{"formula": "monoclinic HfO2(-111) hydroxylated to 2.3 OH/nm² at terminal sites and 2.3 OH/nm² at bridging sites", "case": "reaction MoO2Cl2 → MoO2Cl* + Cl* at a full inhibitor layer of butanethiol (bound by BuSH + OH* → C4H9S* + H2O; 3.8 per nm²), A = 1.31 nm², P = 10 Pa", "xc": "transition-state theory on ωB97M-V//r²SCAN+rVV10", "remark": "not checked against measurements; from a constrained structure, not a true saddle; the top may be a constrained point on the way into the layer; the top of the way in, as none of the reaction's own was located; with estimated vibrations", "log k (base 10, k in s⁻¹) for the surface reaction from the adsorbed state at 400 °C": 6.5}
{"formula": "clean Ru(0001)", "case": "H2 adsorbed on a full inhibitor layer of butanoic acid (bound by nPrCOOH → C4H7O2* + ½ H2; 6.3 per nm²), in-plane cell area 1.57 nm²", "xc": "rev-vdW-DF2//r²SCAN+rVV10", "remark": "r2SCAN+rVV10 missed its lab check on layers' densities and losses", "ΔE_ads for the molecularly adsorbed state (negative = stable) [eV]": -0.36}
{"formula": "a-SiO2 with a surface OH coverage of 4.1 per nm²", "case": "(cyclopentadienyl)tris(dimethylamido)hafnium adsorbed on a full inhibitor layer of CF3COOH (bound by CF3COOH + OH* → C2O2F3* + H2O; 3.4 per nm²), less one molecule per cell,, in-plane cell area 1.45 nm²", "xc": "r²SCAN+rVV10", "remark": "not checked against measurements; one patch of a glass that a learned potential made; the slab has a lower form", "ΔE_ads for the molecularly adsorbed state (negative = stable) [eV]": -0.80}
{"formula": "clean (100)-oriented TiN surface", "case": "Mo(CO)6 adsorbed on a full inhibitor layer of ethanol (bound by EtOH → C2H5O* + ½ H2; 6.7 per nm²), in-plane cell area 1.78 nm²", "xc": "transition-state theory on optB88-vdW//r²SCAN+rVV10", "remark": "not checked against measurements; its electronic state is in doubt; with estimated vibrations", "log10[k_des,mol (s⁻¹)] at 150 °C": 12.5}
{"formula": "clean W(110)", "case": "reaction Ta(NtBu)(NMe2)3 → Ta(NtBu)(NMe2)2* + NMe2* (Ta(NtBu)(NMe2)3 = (tert-butylimido)tris(dimethylamido)tantalum) at a full inhibitor layer of butanethiol (bound by BuSH → C4H9S* + ½ H2; 6.1 per nm²), less one molecule per cell,, A = 1.48 nm², P = 10 Pa", "xc": "transition-state theory on rev-vdW-DF2//r²SCAN+rVV10", "remark": "not checked against measurements; from a constrained structure, not a true saddle; the reference layer relaxed to a lower form; with estimated vibrations", "log k (base 10, k in s⁻¹) for the surface reaction from the adsorbed state at 250 °C": -51.0}
{"formula": "clean Mo(110)", "case": "reaction [C4H9S]* + ZnEt2 → Et* + [C4H9S]ZnEt* (ZnEt2 = diethylzinc) at a full inhibitor layer of butanethiol (bound by BuSH → C4H9S* + ½ H2; 5.9 per nm²), less one molecule per cell,, A = 1.54 nm², P = 10 Pa", "xc": "transition-state theory on rev-vdW-DF2//r²SCAN+rVV10", "remark": "not checked against measurements; from a constrained structure, not a true saddle; the product can fall back, so it assumes a further step that takes 1 s; the separated products may be too high; the top may be a constrained point on the way into the layer; with estimated vibrations", "log10 of the site-normalised net rate (s⁻¹) at 150 °C, parallel reactions not considered": -10.4, "log10 of the site-normalised net rate (s⁻¹) at 250 °C, parallel reactions not considered": -11.0, "log10 of the site-normalised net rate (s⁻¹) at 350 °C, parallel reactions not considered": -11.4}
{"formula": "bare Cu(111)", "case": "dicarbonyl(cyclopentadienyl)cobalt adsorbed on a full inhibitor layer of acetic acid (bound by AcOH → C2H3O2* + ½ H2; 6.7 per nm²), 1.48 nm² cell", "xc": "r²SCAN+rVV10", "shortest carbon–hydrogen distance, from the molecule to an inhibitor [angstrom]": 2.70, "height of the precursor Co atom above the topmost heavy atom of the undisturbed layer [angstrom]": 3.1, "Q_Bader(adsorbate) [e]": 0.01}
{"formula": "clean c-TaN(100), distorted", "case": "trimethoxy(propyl)silane adsorbed, A = 1.54 nm², P = 10 Pa", "xc": "transition-state theory on r²SCAN+rVV10", "remark": "not checked against measurements; a structure isn't fully relaxed; the ideal slab's distortion is peculiar to this cell", "common logarithm of the fraction of sites occupied by the intact molecule at equilibrium at 250 °C, disregarding reactions": 0.0}
{"formula": "Si(100)-(2×1), with one NH2 and one H on each dimer, and every NH2 on the same side of the row", "case": "methoxo(methyl)bis(methylcyclopentadienyl)hafnium adsorbed, 1.18 nm² cell, gas at 10 Pa", "xc": "transition-state theory on ωB97M-V//r²SCAN+rVV10", "remark": "not checked against measurements; crowded by its periodic images", "common logarithm of the fraction of sites occupied by the intact molecule at equilibrium at 250 °C, disregarding reactions": -7.6}
{"formula": "amorphous Al2O3 with 7.2 × 10¹⁴ F atoms/cm²", "case": "reaction F* + Hf(MeCp)2Me(OMe) → Me* + Hf(MeCp)2F(OMe) (Hf(MeCp)2Me(OMe) = methoxo(methyl)bis(methylcyclopentadienyl)hafnium), in-plane cell area 2.22 nm²", "xc": "rev-vdW-DF2//r²SCAN+rVV10", "remark": "not checked against measurements; one patch of a glass that a learned potential made; the slab has a lower form", "final-state energy with products adsorbed, relative to reactants at infinite separation [eV]": -1.08}
{"formula": "native oxide of Co metal (wurtzite CoO(0001) model, 5.7 bridging OH groups per nm²)", "case": "reaction [C6H6N]* + Ru(tmm)(CO)3 → [C6H6N]Ru(tmm)(CO)2* + CO (Ru(tmm)(CO)3 = tricarbonyl(trimethylenemethane)ruthenium) at a full inhibitor layer of aniline (bound by aniline + OH* → C6H6N* + H2O; 3.6 per nm²), less one molecule per cell,, in-plane cell area 1.40 nm²", "xc": "HSE06-D3(BJ)//r²SCAN+rVV10", "remark": "not checked against measurements; a higher saddle may lie on the way; from a constrained structure, not a true saddle; the constraint may raise the top", "apparent barrier (transition state vs. separated reactants) [eV]": 3.07, "energy barrier with respect to the adsorbed state [eV]": 3.82}
{"formula": "amorphous Si3N4 surface with 4.3 NH2 nm⁻² and 4.3 NH nm⁻²", "case": "reaction N-H* + Ru(EtCp)2 → N-Ru(EtCp)* + EtCpH (Ru(EtCp)2 = bis(ethylcyclopentadienyl)ruthenium) at a full inhibitor layer of 1,2-ethanedithiol (bound by ethanedithiol + NH2* → C2H5S2* + NH3; 3.4 per nm²), less one molecule per cell,, A = 1.16 nm², P = 10 Pa", "xc": "transition-state theory on HSE06-D3(BJ)//r²SCAN+rVV10", "remark": "not checked against measurements; a lower path may exist; an unconfirmed saddle; its edge-sharing tetrahedra may be unusually reactive; one patch of a glass that a learned potential made; the reference layer relaxed to a lower form; the slab has a lower form; with estimated vibrations", "log k (base 10, k in s⁻¹) for the surface reaction from the adsorbed state at 250 °C": -15.3}